Calculated properties

compound, space group, functional, remark, result
Imm2 Cu2GeTe3(101) on C2/c SrSiO3(10-1), -, r²SCAN+rVV10, -, shortest distance across 1.96 Å; interface dipole 0.403 eV
Ir3Sc on a-HfO2, -, DFT (r2SCAN), a learned potential made the glass; this method failed a lab check: effective work function on HfO₂, effective work function 4.14 eV
"InxGa1−xAs (x = 0.125)/In0.0625Al0.9375As0.75Sb0.25 heterojunction, pseudomorphic on GaAs(001)", -, HSE06 + SOC, -, electron barrier from the first layer into the second 0.214 eV; hole barrier from the first layer into the second 0.0726 eV; calculated first layer's gap 1.09 eV; calculated second layer's gap 1.38 eV
"cubic zirconia(110)/cubic magnesium oxide (100) stack, fit 2", -, r²SCAN+rVV10, -, work of separation 1.03 J/m²; shortest distance across 2.25 Å; interface dipole 0.501 eV
rhombohedral PtCoO2(01-12)/orthorhombic molybdenum trioxide (100) stack, -, r²SCAN+rVV10, -, shortest distance across 1.87 Å; interface dipole -1.64 eV
rhombohedral silver thioarsenite (11-20)/tetragonal magnesium fluoride (110) stack, -, r²SCAN+rVV10, -, work of separation 0.596 J/m²; shortest distance across 2.39 Å; interface dipole -0.318 eV
IrZr3N, "Cmcm, #63", DFT (r2SCAN), -, net moment 0.00 μB/atom
I-4 ZnIn2Te4(100) on F-43m InP(110), -, r²SCAN+rVV10, -, work of separation 0.453 J/m²; shortest distance across 2.48 Å; interface dipole 0.268 eV